First-principles data

a near-interface O vacancy with incorporated H in the SiO₂/Si(001) stack (0.5 Å into the amorphous SiO2 from interface 1) was studied in r²SCAN (remark: one site in one model; the defect moves or rebonds away from this site; not checked against measurements), where its binding energy of H relative to an interstitial H 2.3 Å into the amorphous SiO₂, EF at the conduction-band minimum of Si (positive = bound) equals 0.08 eV.